First-principles data

Task: estimate the DFT (r2SCAN) result for a (010)-oriented surface of triclinic Mg$_{2}$In$_{6}$Sn (P$\bar{1}$).
Answer: surface energy 0.49 J/m2

Task: estimate the DFT (r2SCAN) result for a (100)-oriented surface of pyrite-type PtSb$_{2}$ (Pa$\bar{3}$).
Answer: surface energy 0.84 J/m2

Q: What does DFT (r2SCAN) give for a (211)-oriented surface of cubic Ta$_{3}$SiN$_{4}$ (Pm$\bar{3}$m)?
A: The surface energy is 0.11 J/m2.

Q: What does r2SCAN+rVV10 give for a (100)-oriented surface of tetragonal rutile SnO$_{2}$?
A: The surface energy is 1.70 J/m2.

Task: estimate the DFT (r2SCAN) result for a (100)-oriented surface of monoclinic ScV$_{3}$O$_{9}$ (P2$_{1}$/m).
Answer: surface energy 0.38 J/m2

Q: What does r2SCAN+rVV10 give for a (100)-oriented surface of monoclinic SiSeS (C2/m)?
A: The surface energy is 0.12 J/m2.

Task: estimate the DFT-PBEsol result for a (110)-oriented surface of cubic perovskite BaBiO$_{3}$.
Answer: surface energy 0.49 J/m2

Task: estimate the r2SCAN+rVV10 result for a (001)-oriented surface of monoclinic Rb$_{2}$OsO$_{2}$F$_{4}$ (C2/m).
Answer: surface energy 0.28 J/m2

Q: What does r2SCAN+rVV10 give for a (210)-oriented surface of orthorhombic HgZn$_{3}$Se$_{4}$ (Pmn2$_{1}$)?
A: The surface energy is 0.43 J/m2.

Task: estimate the DFT-PBEsol result for the (010) surface of CaNbO3 (Pnma).
Answer: surface energy 1.27 J/m2

Q: What does DFT (r2SCAN) give for a (10$\bar{1}$)-oriented surface of triclinic Ba$_{3}$Al$_{3}$N$_{5}$ (P$\bar{1}$)?
A: The surface energy is 0.54 J/m2.

Q: What does r2SCAN+rVV10 give for a (112)-oriented surface of tetragonal CaLa$_{2}$Sb$_{2}$ (I4/mmm)?
A: The surface energy is 0.68 J/m2.

Task: estimate the r2SCAN+rVV10 result for a (112)-oriented surface of orthorhombic NbI$_{2}$Br$_{2}$ (Immm).
Answer: surface energy 0.22 J/m2

Q: What does DFT-PBEsol give for a (211)-oriented surface of orthorhombic CaMg$_{4}$Zn (Pmma)?
A: The surface energy is 0.75 J/m2.

Q: What does DFT (r2SCAN) give for a (2$\bar{1}$$\bar{1}$3)-oriented surface of rhombohedral Hf$_{6}$C (R$\bar{3}$)?
A: The surface energy is 2.00 J/m2.

Q: What does DFT (r2SCAN) give for a (111)-oriented surface of cubic NdB$_{6}$ (Pm$\bar{3}$m)?
A: The surface energy is 1.55 J/m2.